Calculated properties

At the r2SCAN level, ML GeS (structure type: SnS) (fixed-cell homogeneous polarization reversal path at a biaxial strain of -4%) (remark: not checked against measurements; the gap closes away from the polar form, so it's sensitive to the k-mesh) shows an energy barrier ΔE for ferroelectric switching of 573.51 meV per 4-atom cell.